r2SCAN+D3(BJ) predicts that a gallium-for-beryllium substitution (Ga_Be) in monoclinic ordered BeCl1.5I0.5 (Cm) (1 out of 12) has a net spin moment of the cell of 1 μB and a largest spin moment on one atom of 0.321 μB.